* rhombohedral La₂CoSi in R3m, (112̄0) surface, 8.1 Å film: DFT-LDA E_vac − E_VBM 3.2 eV
* orthorhombic SrMgZn₂F₈ in Cmmm, (100) surface, 10.1 Å film: DFT (PBEsol) E_vac − E_VBM 8.3 eV
* CuSO4, sheet: HSE06 hybrid DFT (remark: doubtful) theoretical widest band gap in the vicinity of the Fermi level 3.483 eV
* Hf3Zr3AuSb2 in P-62m: r2SCAN meta-GGA mean density of states in a window of roughly ±0.2 eV centred on EF 0.544 states/eV per atom
* cubic CaMgGa₂ in Fm3̄m, (110) surface, 9.8 Å film: SG4 work function φ 3.2 eV
* monoclinic Ba₃Zn₂Sn₂ in C2/m, neutral Sn vacancy (VSn), 28-atom cell: HSE06 hybrid DFT mean density of states in a window of roughly ±0.4 eV centred on EF 0.489 states/eV per atom
* Ti2TaSb in P4/mmm, (110) surface, 4.9 Å film: DFT (PBEsol) mean density of states in a window of roughly ±0.2 eV centred on EF 1.426 states/eV per atom
* monoclinic Ca₅MgTe₆ in C2/m: SevenNet-l3i5 (machine-learned potential) bulk modulus B 36 GPa
* triclinic Ag₃AsO₄ in P1̄, neutral native Ag interstitial (Agᵢ), 32-atom cell, from the pure elements: WC (remark: doubtful: it includes the strain energy of another functional's geometry) defect formation energy 0.8 eV
* hexagonal Ti₄GeN₃ in P6₃/mmc, In at the Ge position (InGe), 16.7% In: DFT-LDA mean density of states in a window of roughly ±0.4 eV centred on EF 0.434 states/eV per atom
* monoclinic CoPd₄ in C2/m: SevenNet-0 (machine-learned potential) cell volume per atom 15 Å³/atom
* orthorhombic CoGa₂Al₆ in Immm, (001) surface, 6.2 Å film: HSE06 hybrid DFT mean density of states in a window of roughly ±0.2 eV centred on EF 0.252 states/eV per atom
* AgPbBr3 in Pm, neutral Pb vacancy, 35-atom cell: r2SCAN+rVV10 (remark: doubtful) M_tot per cell 2 μB
* Na2ScCrSe4 in P2/m: r2SCAN+rVV10 largest on-site spin moment 3.088 μB
* orthorhombic ordered YAs₀.₇₅Sb₀.₂₅ in Cmmm, Se at the As position (SeAs) (site 1 of 2), 1 in 12: HSE06 hybrid DFT mean density of states in a window of roughly ±0.4 eV centred on EF 0.103 states/eV per atom
* monoclinic Sr₂Au₂Sb in C2/m, neutral native Au interstitial (Auᵢ), 30-atom cell: r2SCAN meta-GGA mean density of states in a window of roughly ±0.4 eV centred on EF 0.347 states/eV per atom
* LaPdGa2Si in Imm2: v2-sregTM mean density of states in a window of roughly ±0.2 eV centred on EF 0.258 states/eV per atom
* tetragonal ordered Hf₀.₇₅Ti₀.₂₅N in P4/mmm, neutral antisite Ti on the Hf sublattice (TiHf) (site 2 of 2), 32-atom cell: SG4 mean density of states in a window of roughly ±0.4 eV centred on EF 0.386 states/eV per atom
* Cs3Rb2CuSb2 in R-3m, (10-10) surface, 9.0 Å film: r2SCAN meta-GGA E_vac − E_VBM 1.7 eV
* tetragonal BaNiSi in P4/nmm, (100) surface, 10.0 Å film: r2SCAN meta-GGA surface energy γ 0.8 J/m2
* monoclinic RhCo₃Ni₂Al₆ in C2/m, (001) surface, 12.2 Å film: DFT (PBEsol) mean nearest-neighbor separation 2.435 Å, film thickness t from the outermost nuclear positions 10.39 Å, closest atom–atom distance 2.378 Å
* monoclinic TaNbVO₆ in Cm: SevenNet-l3i5 (machine-learned potential) shear sound speed (polycrystalline) 2.968 km s⁻¹, Debye characteristic temperature from elastic data 418.5 K
* monoclinic InGa₅P₂As₄ in Cm, neutral antisite In on the Ga sublattice (InGa) (site 2 of 5), 36-atom cell: r2SCAN meta-GGA theoretical widest band gap in the vicinity of the Fermi level 0.987 eV, theoretical HOMO-LUMO energy gap ΔEHL 0.987 eV
* trigonal SrSnTeO₆ in P312, Nb at the Sn position (NbSn), 1 in 6: r2SCAN meta-GGA lattice constant a 5.332 Å, c-axis length 5.349 Å, mean distance between the dopant and its 6 nearest neighbours 2.035 Å, relative change in mean atomic volume 0.166 %